DFT (r2SCAN) predicts that an In atom (bonded to 6 O; 3.94 Å from the defect) at interstitial H (charge +1; as a hydroxyl; nearest metals In at 2.6 Å, In at 2.7 Å, In at 2.7 Å, In at 2.8 Å and In at 2.8 Å) in non-crystalline In-Zn oxide of metal composition In:Zn = 5:1 (remark: such values missed their lab check, which had only other elements; a learned potential made the glass) has a C_Q(¹¹⁵In) of -240 MHz and a quadrupolar asymmetry parameter ηQ of 0.63. HSE06 on r2SCAN geometries predicts that an In atom (bonded to 6 O; 3.38 Å from the defect) at an O vacancy with one H 3.2 Å away (charge -1; as H on metal; the missing O was bonded to 4 In; the metals nearest to the vacant site are In at 1.8 Å, In at 1.8 Å, In at 2.4 Å, In at 3.8 Å and In at 3.8 Å) in non-crystalline In-Ga oxide of metal composition In:Ga = 3:1 (remark: such values missed their lab check, which had only other elements; a learned potential made the glass; metals trap two of the electrons, and in HSE06 such forms are almost never as stable as charge +1) has a C_Q(¹¹⁵In) of -268 MHz. r2SCAN with semicore states gives an In atom (bonded to 5 O at 2.05 to 2.25 Å) in amorphous oxide with a metal composition of In:Ga:Zn = 5:1:3 (defect-free, quenched sample 5) (remark: such values missed their lab check, which had only other elements; a learned potential made the glass) a C_Q(¹¹⁵In) of 275 MHz. LAK on r2SCAN geometries gives an In atom (bonded to 5 O and 1 H; to 6 O without the defect; 1.97 Å from the defect) at an O vacancy holding one H (charge +1; as H on metal; the missing O was bonded to 4 In; nearest metals In at 2.2 Å, In at 2.2 Å, In at 2.5 Å, In at 2.6 Å and Ga at 3.6 Å) in non-crystalline In-Ga oxide of metal composition In:Ga = 2:1 (remark: such values missed their lab check, which had only other elements; a learned potential made the glass) a C_Q(¹¹⁵In) of -95 MHz. LAK on r2SCAN geometries gives an In atom (bonded to 5 O; 3.54 Å from the defect) at an O vacancy holding one H (charge -1; as H on metal; the missing O was bonded to 1 In and 2 Ga; nearest metals Ga at 1.7 Å, In at 2.0 Å, Ga at 3.0 Å, Ga at 3.5 Å and Ga at 3.5 Å) in non-crystalline In-Ga oxide of metal composition In:Ga = 1:1 (remark: such values missed their lab check, which had only other elements; a learned potential made the glass; it may ionize in a larger cell; metals trap two of the electrons, and in HSE06 such forms are almost never as stable as charge +1; includes a lasting rearrangement of the glass) a C_Q(¹¹⁵In) of -204 MHz. LAK on r2SCAN geometries predicts that an In atom (bonded to 6 O; 3.30 Å from the defect) at an O vacancy holding two H (charge +2; as one H on metal and a hydroxyl; the missing O was bonded to 3 In; nearest metals In at 1.9 Å, In at 2.3 Å, In at 2.7 Å, Zn at 3.3 Å and Zn at 3.4 Å) in non-crystalline In-Zn oxide of metal composition In:Zn = 1:1 (remark: such values missed their lab check, which had only other elements; a learned potential made the glass; includes a lasting rearrangement of the glass) has a C_Q(¹¹⁵In) of 109 MHz. HSE06 on r2SCAN geometries predicts that an In atom (bonded to 4 O and 1 H; to 5 O without the defect; 1.88 Å from the defect) at interstitial H (charge -1; as H on metal; nearest metals Ga at 1.7 Å, In at 1.9 Å, Ga at 2.8 Å, Ga at 3.0 Å and Ga at 3.0 Å) in amorphous oxide with a metal composition of In:Ga:Zn = 2:3:1 (remark: such values missed their lab check, which had only other elements; a learned potential made the glass; usually not the lowest form at this charge) has a C_Q(¹¹⁵In) of 248 MHz. r2SCAN with semicore states gives an In atom (bonded to 5 O at 2.06 to 2.20 Å) in amorphous oxide with a metal composition of In:Ga:Zn = 4:1:1 (defect-free, quenched sample 6) (remark: such values missed their lab check, which had only other elements; a learned potential made the glass; the sign means little, as η is near 1) a C_Q(¹¹⁵In) of 95 MHz. HSE06 on r2SCAN geometries gives an In atom (bonded to 5 O; 3.93 Å from the defect) at an O vacancy (charge +2; the missing O was bonded to 1 In, 1 Ga and 2 Zn; nearest metals Zn at 1.9 Å, Zn at 2.2 Å, Ga at 2.4 Å, In at 2.6 Å and Zn at 3.1 Å) in amorphous oxide with a metal composition of In:Ga:Zn = 5:1:6 (remark: such values missed their lab check, which had only other elements; a learned potential made the glass) a C_Q(¹¹⁵In) of -299 MHz. r2SCAN with semicore states predicts that an In atom (bonded to 6 O at 2.11 to 2.32 Å) in non-crystalline In-Zn oxide of metal composition In:Zn = 2:1 (defect-free, quenched sample 4) (remark: such values missed their lab check, which had only other elements; a learned potential made the glass) has a C_Q(¹¹⁵In) of -203 MHz. HSE06 on r2SCAN geometries predicts that an In atom (bonded to 5 O; 2.36 Å from the defect) at an O vacancy holding two H (charge +2; as one H on metal and a hydroxyl; the missing O was bonded to 3 In and 1 Zn; nearest metals In at 2.1 Å, In at 2.2 Å, Zn at 2.7 Å, In at 2.7 Å and Zn at 2.9 Å) in amorphous In-Ga-Zn oxide (In:Ga:Zn = 3:1:1) (remark: such values missed their lab check, which had only other elements; a learned potential made the glass) has a C_Q(¹¹⁵In) of -293 MHz. LAK on r2SCAN geometries predicts that an In atom (with a share of the trapped electrons; neighbours O at 2.09, 2.11, 2.17, 2.29 and 2.49 Å; nearest metal In at 2.72 Å; 2.26 Å from the defect) at an O vacancy holding one H (charge -1; as H on metal; the missing O was bonded to 2 In and 2 Zn; nearest metals In at 1.4 Å, In at 2.3 Å, Zn at 2.4 Å, Zn at 3.1 Å and Zn at 3.1 Å) in amorphous oxide with a metal composition of In:Ga:Zn = 2:1:3 (remark: such values missed their lab check, which had only other elements; a learned potential made the glass; it may ionize in a larger cell; metals trap two of the electrons, and in HSE06 such forms are almost never as stable as charge +1; the sign means little, as η is near 1) has a C_Q(¹¹⁵In) of 177 MHz and a quadrupolar asymmetry parameter ηQ of 0.94.